{"formula": "the reaction cyclo[C(C)CCCCHCH]* → CC(C)CHCHCC* on Ru(10-15)", "xc": "optB88-vdW//rev-vdW-DF2", "remark": "not checked against measurements", "reaction energy with each species adsorbed separately [eV]": -0.80}
{"formula": "decomposition step of surface-bound cyclic C(CH2CH3)CH2CH2CH2CHCH to cyclic C(CH2CH3)CH2CH2CHCHCH plus adsorbed H on Mo(110)", "xc": "optB88-vdW//rev-vdW-DF2", "remark": "not checked against measurements", "reaction energy with each species adsorbed separately [eV]": -0.62}